Simulation summary

formula & space group & system & method & remark & result & experiment \\
\hline
orthorhombic BaZn$_{2}$ & #74 & -3% biaxial strain in the (001) plane & PET-MAD-S 1.6 (machine-learned potential) & - & average volume per atom 27.6 A^3/atom & - \\
cubic Mn$_{3}$ZnN & #221 & - & PBE & not the ground state & DOS within ~0.2 eV of E$_{F}$ 0.830 states/eV per atom; spin polarization near E$_{F}$ -21.75 %; largest local spin magnetic moment μ$_{spin}$ 1.422 μB & ordered moment 0.617 μB (cubic, for Mn, 4.2 K, Mn I site) \\
monoclinic ordered Zr$_{0.5}$Ti$_{0.5}$TaIr$_{2}$Si$_{2}$ & #6 & - & PBE & - & unit-cell edge length a 6.422 Å; unit cell dimension b 3.869 Å; c-axis length 7.336 Å; ρ 12.59 g cm⁻³; mean nearest-neighbor separation 2.514 Å; angle between the a and c axes of the conventional cell 90.21 degrees & - \\
hexagonal Nb$_{4}$VC$_{2}$N$_{3}$ & #187 & - & r2SCAN & - & average volume per atom 10.9 A^3/atom & - \\